Calculated properties

monoclinic Fe3CrO6 in Pc, transition: Néel; r²SCAN+U linear response; linear-response MFA antiferromagnetic transition temperature T_N: 850 K; Curie-Weiss temperature from linear response: -805 K; magnon bandwidth from linear-response theory: 103 meV; magnon velocity from linear response: 26.9 km s⁻¹
TlFeSe2 in C2/m; r²SCAN linear response, mean field; linear-response MFA antiferromagnetic transition temperature T_N: 1921 K
tetragonal SrCu2O3 in I4_1/amd; r²SCAN linear response, mean field; linear-response MFA antiferromagnetic transition temperature T_N: 541 K
orthorhombic iron(III) oxide (Fe2O3) in Pnnm, transition: Néel; PBE+U linear response, mean field; linear-response MFA antiferromagnetic transition temperature T_N: 1038 K
TlPdF3 in Pm-3m; r²SCAN linear response, mean field; linear-response MFA antiferromagnetic transition temperature T_N: 1039 K
tetragonal iron(II) oxide (FeO) in P4_2/mmc, transition: Néel; r²SCAN+U linear response; linear-response MFA antiferromagnetic transition temperature T_N: 239 K; Curie-Weiss temperature from linear response: -365 K; vs measured: FeO (fcc Fe sublattice, Fm-3m): Curie-Weiss temperature -570 K
orthorhombic distrontium cuprate (Sr2CuO3) in Immm; r²SCAN linear response, mean field; linear-response MFA antiferromagnetic transition temperature T_N: 470 K
monoclinic Rb2Cr3S4 in Cm, transition: Néel; PBE+U linear response, mean field; linear-response MFA antiferromagnetic transition temperature T_N: 506 K